Calculated properties

Q: What does rev-vdW-DF2 give for gaseous AgC5F6HN2 in the saturated vapor over solid Ag3(C5HF6N2)3 (C5HF6N2 has SMILES FC(F)(F)c1cc(C(F)(F)F)[n-]n1) (molecular crystal, space group P-1, 2 formula units per primitive cell, an ordered model of a disordered crystal) (remark: this method missed its lab check on differences between like compounds; melting and decomposition are ignored; this method overstates metal-organics' vapor pressures, on average over tenfold; a very soft mode may overstate the entropy and pressure; this functional's sublimation energies depend on the pseudopotentials)?
A: The mole fraction (at the temperature where the vapor pressure is 1 Torr) is 6.7e-16.

Task: estimate the PBEsol result for zirconium–silicon divacancy in tetragonal SiZr2 in I4/mcm, tetragonal (remark: the same calculation in r2SCAN missed its lab check on diffusion in compounds; its lowest form is 2 × Si vacancy plus Si on Zr's site).
Answer: saddle-point energy relative to the unreconstructed defect (along c) 0.77 eV

Q: What does r2SCAN give for an O atom (bonded to 1 In and 3 Zn at 1.93 to 2.10 Å) in amorphous ternary oxide containing indium and zinc in a mole ratio of 1 to 5 (pristine structure from quench run 6) (remark: such values missed their lab check; a learned potential made the glass)?
A: The quadrupole coupling C_Q of ¹⁷O is 2.52 MHz and the field-gradient asymmetry η is 0.47.

Q: What does r²SCAN+rVV10 give for SnS-structured monolayer SnSiSeTe with Si and Se uppermost and Sn and Te lowermost (fixed-lattice homogeneous switching) (remark: not checked against measurements; the gap closes away from the polar form, so it's sensitive to the k-mesh)?
A: The switching barrier is 706.39 meV per 4-atom cell.

Q: What does r²SCAN with HSE06 band edges give for W-site vanadium in monoclinic O3W in P21/c, monoclinic (remark: such peaks were too low in GaN; this method missed its lab check on levels)?
A: The emission peak if radiative (electron capture at charge 0) is 1.84 eV.

Task: estimate the r²SCAN molecular dynamics result for one impact of a neutral 15 eV Ar atom on rearranged form of amorphous Si3N4 with F and NH (incident along the normal, on a line that passes 1.77 Å from H 0.7 Å above the top and 1.30 Å from N at the top, slab at 0 K) (remark: one trajectory, not a mean; a learned potential made the glass).
Answer: greatest depth of the Ar (below the host's highest atom, negative above it) -0.20 Å, closest approach of the projectile to any F atom 2.74 Å, closest approach of the projectile to any H atom 2.07 Å, closest approach of the projectile to any N atom 1.99 Å, closest approach of the projectile to any Si atom 2.08 Å and greatest recoil energy of any of the slab's Si atoms 0.61 eV

Q: What does HSE06 on r²SCAN+rVV10 geometries give for Y-doped polar orthorhombic HfO2 (Pca2₁) with Y on 6.25% of cation sites and charge-compensating vacancies on 1.56% of O sites (film constrained in plane to the (111) net of the polar phase, biaxially strained by -1%, own lowest-energy orientation, alloy modeled by one Hf30Y2O63 SQS) (remark: not checked against measurements)?
A: The energy relative to the polar Pca21 film is -0.3 meV per formula unit.

Q: What does r²SCAN+rVV10 give for a bilayer of MoSiGeN4 (N-Ge-N-Mo-N-Si-N from the bottom) on WSi2N4 in AbBcBbA CaAbAaC stacking (site order bottom to top, uppercase = anion, coherently strained layers) (remark: not checked against measurements)?
A: The calculated band gap is 0.96 eV.

Q: What does LAK on r²SCAN geometries give for an O atom (neighbours Ga at 1.89 Å (which has 3 O), Ga at 1.89 Å (4 O), Ga at 1.97 Å (5 O); 2.98 Å from the defect) at an O vacancy holding one H (charge 0; as H on metal; the missing O was bonded to 3 Ga; nearest metals Ga at 1.8 Å, Ga at 2.3 Å, Ga at 2.8 Å, Ga at 3.1 Å and Ga at 3.6 Å) in amorphous Ga2O3 (remark: a learned potential made the glass; this form is never the stable one in HSE06)?
A: The net s spin on the atom (in its PAW sphere) is 0.008 electrons and the net p spin on the atom (in its PAW sphere) is 0.073 electrons.

Task: estimate the RPBE//rev-vdW-DF2 result for the reaction Sc(Me-amd)Cp2* → Sc(CH3NC(CH3)NCH2)Cp2* + H* on Al/Sc-terminated Al3Sc(111) precovered with 6.9 CH3 per nm² (2.03 nm² cell, Me-amd: N,N'-dimethylacetamidinate).
Answer: energy of the transition state relative to the gas-phase reactant 2.62 eV

Q: What does rev-vdW-DF2 give for α-In2Se3-prototype In2S3 bilayer (top layer fourfold side up, bottom layer fourfold side down) sliding from AbBcA BaCcB to AbBcA CbAaC (biaxial strain of -2%, stacking sequence read from the bottom up, capital letters denote anions) (remark: not checked against measurements; a layer's own planes slip at some shifts, so it may keep its form only by symmetry; this method probably binds layers somewhat too strongly)?
A: The interlayer binding energy is 16.74 meV/Å².

Task: estimate the LAK ΔSCF on r²SCAN geometries result for an O atom (neighbours Ga at 1.90 Å (which has 4 O), In at 2.15 Å (5 O), In at 2.32 Å (6 O), In at 2.32 Å (6 O); 2.04 Å from the defect) at an O vacancy (charge +2; the missing O was bonded to 2 In and 1 Ga; nearest metals Ga at 1.8 Å, In at 2.0 Å, In at 2.5 Å, In at 3.4 Å and Zn at 3.5 Å) in amorphous phase of In-Ga-Zn-O with 3:1:1 cation stoichiometry (remark: not checked against measurements; a learned potential made the glass; includes a lasting rearrangement of the glass; without the cell's charged background, about 0.2 eV higher per unit of positive charge).
Answer: core-level O 1s binding-energy shift (relative to its element's mean in the defect-free film) 0.71 eV

Q: What does PBE0-D3(BJ)//ωB97X-D3(BJ) give for the gas-phase dissociative ionization e⁻ + Mo(vtms)(CO)4 → Mo(vtms)(CO)3⁺ + CO + 2 e⁻ (vtms: vinyltrimethylsilane) (remark: not checked against measurements; a structure keeps a stray imaginary mode)?
A: The thermochemical threshold energy at 0 K is 8.52 eV.

Task: estimate the BEEF-vdW on rev-vdW-DF2 geometries result for an ordered monolayer of the carboxylic acid C7H6O2 (R-COOH → RCOO* + ½ H2, R = phenyl) on bare Pd(111) (5.09 molecules per nm², 2 per cell) (remark: this kind of calculation missed its lab check; r2SCAN+rVV10's magnetism here may be an artefact; such changes were mostly too negative; without spin, though the layer may be magnetic).
Answer: change in work function on coating -1.43 eV

Q: What does HSE06 ΔSCF on r²SCAN+rVV10 geometries give for a W atom (in Cl3W; bonded to 3 Cl, and to 3 O of the surface) of the adsorbed product of the step O-H* + O-WCl4* → (O)2WCl3* + HCl (earlier: WCl5 binds at O-H and loses Cl as HCl) on hydroxylated α-Al2O3(0001) surface with 15.3 bridging OH groups per nm² (adsorbed at a surface density of 0.73 × 10¹⁴ per cm²) (remark: not checked against measurements; the product may have lower forms; less sure, as electrons probably drifted into a level that the hole pulls down; about the mean of a spin-split line; less sure for a transition metal in a compound)?
A: The core-level W 4f7/2 binding-energy shift (relative to W bonded to 6 F in gaseous WF6) is -7.57 eV.

Task: estimate the CCSD(T)//ωB97X-D3(BJ) result for the gas-phase ion-pair formation e⁻ + HfCl2(OMe)2 → HfCl(OMe)2⁺ + Cl⁻ + e⁻ (remark: not checked against measurements).
Answer: thermochemical threshold energy at 0 K 8.32 eV